First-principles data

Calculations on a single Cu adatom on Ru(0001) with Au in a quarter of its top layer with PBEsol (remark: not checked against measurements; the added element's arrangement is assumed) yield a hopping diffusion barrier in the easiest direction of 0.381 eV. Calculations on a single Fe adatom on the Ag(111) surface with RPBE (remark: the same calculation in r2SCAN+rVV10 missed its lab check on barriers) yield a hopping diffusion barrier in the easiest direction of 0.072 eV. Calculations on a single Cu adatom on bare TaC(100) with r2SCAN+rVV10 (remark: this method missed its lab check on barriers) yield a hopping diffusion barrier in the easiest direction of 0.214 eV. With PBEsol, we obtain for a single palladium adatom on one pseudomorphic layer of Pd on Mo(110) (remark: not checked against measurements; the added element's arrangement is assumed) a hopping diffusion barrier in the easiest direction of 0.364 eV. Calculations on an isolated N adatom on clean β-Mo2N(001) with rev-vdW-DF2 (remark: the same calculation in r2SCAN+rVV10 missed its lab check on barriers) yield a hopping diffusion barrier in the easiest direction of 1.335 eV and a hopping diffusion barrier in the second easiest direction of 2.317 eV. Calculations on a single Ru adatom on W(110) under 1.5% of biaxial tension with RPBE (remark: not checked against measurements) yield a hopping diffusion barrier in the easiest direction of 0.802 eV. With PBEsol, we obtain for a single Ru adatom on monolayer h-BN (remark: the same calculation in r2SCAN+rVV10 missed its lab check on barriers) a hopping diffusion barrier in the easiest direction of 0.496 eV. Calculations on the platinum adatom on graphene with rev-vdW-DF2 (remark: the same calculation in r2SCAN+rVV10 missed its lab check on barriers) yield a hopping diffusion barrier in the easiest direction of 0.154 eV. Calculations on a single Cu adatom on Cu(100) with Au in a quarter of its top layer with RPBE (remark: not checked against measurements; the added element's arrangement is assumed) yield a hopping diffusion barrier in the easiest direction of 0.522 eV and a barrier for exchange with a surface atom of 0.564 eV. With PBEsol, we obtain for a single Cu adatom on the Zr(0001) surface (remark: the same calculation in r2SCAN+rVV10 missed its lab check on barriers) a hopping diffusion barrier in the easiest direction of 0.049 eV. With r2SCAN+rVV10, we obtain for a single Hf adatom on the Co(0001) surface (remark: this method missed its lab check on barriers) a hopping diffusion barrier in the easiest direction of 0.162 eV. Calculations on an isolated Ru adatom on Rh(111) covered with 0.25 ML of Cl with r2SCAN+rVV10 (remark: not checked against measurements; the adatom is metastable, as it's lower once it enters or rearranges the surface; it may sink or react before it hops; functionals disagree on its spin; the slab's magnetism may be an artefact; the added element's arrangement is assumed) yield a hopping diffusion barrier in the easiest direction of 0.446 eV. With HSE06//r2SCAN+rVV10, we obtain for a single Ni adatom on monolayer MoS2 under 1.5% of biaxial tension (remark: the same calculation in r2SCAN+rVV10 missed its lab check on barriers) a hopping diffusion barrier in the easiest direction of 0.741 eV. With r2SCAN+rVV10, we obtain for an isolated Cu adatom on clean β-Si3N4(0001) (remark: this method missed its lab check on barriers; the surface is metastable, as it has a lower form) a hopping diffusion barrier in the easiest direction of 0.713 eV. With r2SCAN+rVV10, we obtain for Pt/TiN(111) (Ti-terminated, clean), single adatom (remark: this method missed its lab check on barriers; the program warned about an electronic state; the slab's magnetism may be an artefact) a hopping diffusion barrier in the easiest direction of 0.271 eV. With PBEsol, we obtain for a single platinum adatom on one pseudomorphic layer of Pt on Ir(111) (remark: not checked against measurements; the added element's arrangement is assumed) a hopping diffusion barrier in the easiest direction of 0.259 eV. With r2SCAN+rVV10, we obtain for an isolated Ni adatom on Ni(111) biaxially stretched by 1.5% (remark: not checked against measurements) a hopping diffusion barrier in the easiest direction of 0.093 eV. With r2SCAN+rVV10, we obtain for a single Ru adatom on bare WC(0001), ending in W (remark: this method missed its lab check on barriers) a hopping diffusion barrier in the easiest direction of 0.580 eV. Calculations on a single Ru adatom on Ta(110) with Au in a quarter of its top layer with r2SCAN+rVV10 (remark: not checked against measurements; the added element's arrangement is assumed) yield a hopping diffusion barrier in the easiest direction of 1.348 eV and a barrier for exchange with a surface atom of 0.837 eV. Calculations on Au/GaN(10-10) (single adatom, bare surface) with rev-vdW-DF2 (remark: the same calculation in r2SCAN+rVV10 missed its lab check on barriers) yield a hopping diffusion barrier in the easiest direction of 0.394 eV and a hopping diffusion barrier in the second easiest direction of 0.660 eV. Calculations on a single F adatom on bare tetragonal W2N(001), of the β-Mo2N type with r2SCAN+rVV10 (remark: this method missed its lab check on barriers; the slab's magnetism may be an artefact; the surface is metastable, as it has a lower form) yield a hopping diffusion barrier in the easiest direction of 0.627 eV. Calculations on a single silver adatom on one pseudomorphic layer of Ag on Pt(111) with PBEsol (remark: not checked against measurements; the added element's arrangement is assumed) yield a hopping diffusion barrier in the easiest direction of 0.062 eV. Calculations on a single W adatom on bare MgO(100) with r2SCAN+rVV10 (remark: this method missed its lab check on barriers; assumes that the spin changes freely along the path) yield a hopping diffusion barrier in the easiest direction of 0.739 eV. With HSE06//r2SCAN+rVV10, we obtain for a single Mo adatom on Si(100)-(2×1), with one Cl on each dimer atom (remark: the same calculation in r2SCAN+rVV10 missed its lab check on barriers; the adatom is metastable, as it's lower once it enters or rearranges the surface; it may sink or react before it hops; it lies within the top layers, so is no ordinary adatom; assumes that the spin changes freely along the path) a hopping diffusion barrier in the easiest direction of 0.751 eV and a hopping diffusion barrier in the second easiest direction of 0.777 eV. Calculations on a single Cu adatom on monolayer WSe2 with PBEsol (remark: the same calculation in r2SCAN+rVV10 missed its lab check on barriers) yield a hopping diffusion barrier in the easiest direction of 0.265 eV. Calculations on a single Ru adatom on the Nb(100) surface with PBEsol (remark: the same calculation in r2SCAN+rVV10 missed its lab check on barriers) yield a hopping diffusion barrier in the easiest direction of 1.449 eV and a barrier for exchange with a surface atom of 1.677 eV. Calculations on F/AlN(10-10) (single adatom, bare surface) with r2SCAN+rVV10 (remark: this method missed its lab check on barriers) yield a hopping diffusion barrier in the easiest direction of 0.615 eV and a hopping diffusion barrier in the second easiest direction of 3.163 eV. With RPBE, we obtain for a single Cu adatom on the Au(111) surface (remark: the same calculation in r2SCAN+rVV10 missed its lab check on barriers) a hopping diffusion barrier in the easiest direction of 0.102 eV. With RPBE, we obtain for Ni/θ-TaN(0001) (single adatom, clean Ta-terminated surface) (remark: the same calculation in r2SCAN+rVV10 missed its lab check on barriers) a hopping diffusion barrier in the easiest direction of 0.308 eV. Calculations on an individual iridium atom on a bare (0001)-oriented alpha-Al2O3 substrate with PBEsol (remark: the same calculation in r2SCAN+rVV10 missed its lab check on barriers) yield a hopping diffusion barrier in the easiest direction of 0.687 eV. With RPBE, we obtain for a single Cu adatom on bare NiSi(010), in the setting Pnma, whose b is the shortest axis (remark: the same calculation in r2SCAN+rVV10 missed its lab check on barriers; the adatom is metastable, as it's lower once it enters or rearranges the surface; the thin slab distorts; the surface is metastable, as it has a lower form) a hopping diffusion barrier in the easiest direction of 0.391 eV and a hopping diffusion barrier in the second easiest direction of 1.097 eV. With r2SCAN+rVV10 in VASP, we obtain for Ir/InP(110) (single adatom, bare surface) (remark: this method missed its lab check on barriers; the adatom is metastable, as it's lower once it enters or rearranges the surface; it may sink or react before it hops; a lower route may have been missed; it lies within the top layers, so is no ordinary adatom) a hopping diffusion barrier in the easiest direction of 1.707 eV.